First-principles data

At the PBEsol ΔSCF on r2SCAN+rVV10 geometries level, a surface Zn atom (bonded to 3 O, and to N of the adsorbate; 0.1 Å above the adsorbate-free surface's top heavy atom; one of 2 alike) beside the adsorbed product of the step N2H4 → NHNH2* + H* (N2H4 dissociates at a bond to H) on bare wurtzite ZnO(10-10) (coverage 0.75 per nm²) (remark: its calibration, in a metal, may not carry over; the product may have lower forms) shows a BE(Zn 2p3/2) relative to E_vac of the surface prior to adsorption (single-line experimental calibration) of 1026.11 eV.